DFT results

Crystal & Symmetry & System & Theory & Remark & Result \\
\hline
rhombohedral Sc$_{2}$AsTe & No. 166 & - & r2SCAN & - & ρ(300 K) 25 μΩ-cm \\
monoclinic BaSrTiSe$_{4}$ & No. 11 & - & HSE06 & - & volume 31 A^3/atom \\
rhombohedral PtSn$_{3}$S$_{8}$ & No. 166 & - & r2SCAN & without LO-TO splitting & ω$_{max}$(Γ) 337 cm-1 \\
Hf2N2O & C2/m & - & PBEsol0 & - & min. optical phonon freq. at Γ (imag. as negative) 101.4 cm-1 \\
InAlSe2 & C2/c & - & r2SCAN & doubtful: it includes the strain energy of another functional's geometry & formation enthalpy -0.8 eV per atom \\
rhombohedral CdO & No. 160 & under uniaxial strain of -1% in the [0001] direction & PBEsol & - & E$_{strained}$ − E$_{unstrained}$ 0.256 meV/atom; uniaxial stress (tension positive) -0.517 GPa \\
K2PtCl6-type Rb$_{2}$TiCl$_{6}$ & - & - & B3PW91 & - & theoretical bandgap energy 3.8 eV \\
rhombohedral Y$_{2}$Se$_{3}$ & No. 167 & - & HSE06 & - & min. optical phonon freq. at Γ (imag. as negative) 63.71 cm-1 \\